First-principles data

scalar-relativistic CCSD(T) run on an isolated pair of neutral Rb and Lu atoms, lowest electronic state found, relative to the separate atoms (remark: not checked against measurements) finished: pair potential V(r) at r = 2.8 Å = 0.677 eV, pair potential V(r) at r = 3 Å = 0.370 eV, pair potential V(r) at r = 3.25 Å = 0.114 eV
scalar-relativistic MP2 run on two-atom system of uncharged Rb and Mo in free space, pair energy minus the sum of the isolated-atom energies, lowest state found (remark: not checked against measurements) finished: pair potential V(r) at r = 0.45 Å = 3283.6 eV, pair potential V(r) at r = 0.5 Å = 2341.4 eV, pair potential V(r) at r = 0.6 Å = 1278.3 eV, pair potential V(r) at r = 0.7 Å = 764.3 eV, pair potential V(r) at r = 0.8 Å = 481.6 eV, pair potential V(r) at r = 0.9 Å = 308.9 eV
scalar-relativistic PBE0 run on an isolated pair of neutral As and W atoms, lowest electronic state found, relative to the separate atoms (remark: not checked against measurements; lacks spin-orbit coupling, which matters here) finished: pair potential V(r) at r = 1 Å = 186.6 eV, pair potential V(r) at r = 1.1 Å = 118.6 eV, pair potential V(r) at r = 1.2 Å = 76.28 eV, pair potential V(r) at r = 1.3 Å = 48.79 eV, pair potential V(r) at r = 1.4 Å = 30.62 eV, pair potential V(r) at r = 1.5 Å = 18.18 eV
scalar-relativistic MP2 run on two-atom system of uncharged Be and Pd in free space, pair energy minus the sum of the isolated-atom energies, lowest state found (remark: not checked against measurements) finished: pair potential V(r) at r = 0.9 Å = 48.68 eV, pair potential V(r) at r = 1 Å = 28.21 eV, pair potential V(r) at r = 1.1 Å = 15.97 eV, pair potential V(r) at r = 1.2 Å = 8.574 eV, pair potential V(r) at r = 1.3 Å = 4.023 eV, pair potential V(r) at r = 1.4 Å = 1.196 eV
scalar-relativistic LDA run on two-atom system of uncharged B and Sr in free space, pair energy minus the sum of the isolated-atom energies, lowest state found (remark: not checked against measurements) finished: pair potential V(r) at r = 0.125 Å = 8967.0 eV, pair potential V(r) at r = 0.15 Å = 6470.1 eV, pair potential V(r) at r = 0.2 Å = 3740.3 eV, pair potential V(r) at r = 0.25 Å = 2412.0 eV, pair potential V(r) at r = 0.3 Å = 1657.9 eV, pair potential V(r) at r = 0.35 Å = 1158.4 eV
scalar-relativistic PBE0 run on two-atom system of uncharged Ar and Os in free space, pair energy minus the sum of the isolated-atom energies, lowest state found (remark: not checked against measurements; lacks spin-orbit coupling, which matters here) finished: pair potential V(r) at r = 1 Å = 140.1 eV, pair potential V(r) at r = 1.1 Å = 88.94 eV, pair potential V(r) at r = 1.2 Å = 57.52 eV, pair potential V(r) at r = 1.3 Å = 37.66 eV, pair potential V(r) at r = 1.4 Å = 24.85 eV, pair potential V(r) at r = 1.5 Å = 16.53 eV
scalar-relativistic PBE0 run on two-atom system of uncharged Fe and Ag in free space, pair energy minus the sum of the isolated-atom energies, lowest state found (remark: not checked against measurements) finished: pair potential V(r) at r = 1.3 Å = 35.02 eV, pair potential V(r) at r = 1.4 Å = 23.09 eV, pair potential V(r) at r = 1.5 Å = 14.63 eV, pair potential V(r) at r = 1.6 Å = 9.101 eV, pair potential V(r) at r = 1.8 Å = 3.147 eV, pair potential V(r) at r = 2 Å = 0.564 eV
scalar-relativistic MP2 run on an isolated pair of neutral Mn and Y atoms, lowest electronic state found, relative to the separate atoms (remark: not checked against measurements) finished: pair potential V(r) at r = 0.9 Å = 170.7 eV, pair potential V(r) at r = 1 Å = 99.63 eV, pair potential V(r) at r = 1.1 Å = 58.04 eV, pair potential V(r) at r = 2.2 Å = 1.458 eV
scalar-relativistic CCSD(T) run on two-atom system of uncharged Be and O in free space, pair energy minus the sum of the isolated-atom energies, lowest state found (remark: not checked against measurements) finished: pair potential V(r) at r = 0.05 Å = 6744.3 eV, pair potential V(r) at r = 0.15 Å = 1388.3 eV, pair potential V(r) at r = 0.2 Å = 819.0 eV, pair potential V(r) at r = 0.25 Å = 515.6 eV, pair potential V(r) at r = 0.3 Å = 341.7 eV, pair potential V(r) at r = 0.35 Å = 237.1 eV
scalar-relativistic r2SCAN run on an isolated pair of neutral Se and Zr atoms, lowest electronic state found, relative to the separate atoms (remark: not checked against measurements) finished: pair potential V(r) at r = 0.3 Å = 8622.7 eV, pair potential V(r) at r = 0.35 Å = 5806.1 eV, pair potential V(r) at r = 0.4 Å = 4017.9 eV, pair potential V(r) at r = 0.45 Å = 2896.3 eV, pair potential V(r) at r = 0.5 Å = 2146.6 eV, pair potential V(r) at r = 0.6 Å = 1140.3 eV
scalar-relativistic Hartree-Fock run on two-atom system of uncharged W and Bi in free space, pair energy minus the sum of the isolated-atom energies, lowest state found (remark: not checked against measurements) finished: pair potential V(r) at r = 1 Å = 366.2 eV, pair potential V(r) at r = 1.1 Å = 238.6 eV
scalar-relativistic PBE0 run on two-atom system of uncharged Ti and Kr in free space, pair energy minus the sum of the isolated-atom energies, lowest state found (remark: not checked against measurements) finished: pair potential V(r) at r = 0.6 Å = 781.3 eV, pair potential V(r) at r = 0.7 Å = 485.4 eV, pair potential V(r) at r = 0.8 Å = 309.9 eV, pair potential V(r) at r = 0.9 Å = 199.7 eV, pair potential V(r) at r = 1 Å = 130.3 eV, pair potential V(r) at r = 1.1 Å = 87.14 eV